Crystal & Symmetry & Functional & Result \\
\hline
VIr$_3$ & Pm$\bar{3}$m & RPA@r2SCAN & formation energy per atom -0.53 eV/atom \\
LaYGaAl & F$\bar{4}$3m & OFR2 & mean atomic volume 24.3 A^3/atom \\